Simulation summary

| Formula | Symmetry | System | Functional | Remark | Result |
|---|---|---|---|---|---|
| Ag5Te2Se (010) surface | C2/c | d_slab = 13.4 Å | HSE03 | - | density of states within about 0.2 eV of the Fermi level 0.392 states/eV per atom |
| RhTeBr | P21/m | sheet, 1 layer | rVV10 | - | mean electron effective mass 0.27 electron masses |
| GaAlAs2 | P-3m1 | Ga-site Zn, substituted fraction x = 1/9 | hybrid DFT (HSE06) | doubtful | density of states within about 0.4 eV of the Fermi level 0.294 states/eV per atom |
| Ir4BiAs3S4 | R3 | - | DFT (LDA) | doubtful: it includes the strain energy of another functional's geometry | energy of mixing from IrBiS and IrAsS in the P213 structure 55.44 meV/atom |
| LaCe5CoSn2 | Amm2 | - | DFT (PBEsol) | - | volume 25 Å³ per atom |
| Cd4Hg6Se4Te5S | Pm | - | DFT (PBEsol) | - | density 7.045 g/cm³; mean distance to the nearest neighbour 2.672 Å; lattice constant a 7.700 Å; lattice constant b 4.455 Å; lattice constant c 18.31 Å; β of the conventional cell 97.93 ° |
| Ga3Al2N2P3 (010) surface | Cm | d_slab = 7.1 Å | HISS | - | calculated band gap 2.8 eV |
| Co4NiAl5 (110) surface | P4/mmm | d_slab = 6.0 Å | DFT (LDA) | doubtful: it includes the strain energy of another functional's geometry | surface energy 2.4 J/m² |
| LiErS2 | R-3m | - | MS-PBEl | - | net magnetic moment 0.8 μB per atom |
| TlMo2O2Cl7 | P-1 | Sc substituting for Mo (5-fold site), 1 in 8 | DFT (r2SCAN) | - | net spin moment of the cell 5 μB; largest spin moment on one atom 0.821 μB |
| CaMgP2Se6 | R3 | sheet, 4 layers | MGGAC | - | hole mass (harmonic mean over directions) 0.969 m_e |
| Zr6ZnSb2 | P31m | neutral Zr vacancy (11-fold site), pure-element reservoirs, 27-atom supercell | r²SCAN+SOC | doubtful: it includes the strain energy of another functional's geometry | formation energy 3.2 eV |